Crystal & Symmetry & Case & Theory & Work function φ [eV] \\
\hline
TiPtSi2 & Pmn21, no. 31 & (100) face, 5.3 Å film & PBE & 4.44 \\
BaCo2As2 & I4/mmm & (101) surface, 7.3 Å film & PBEsol & 3.82 \\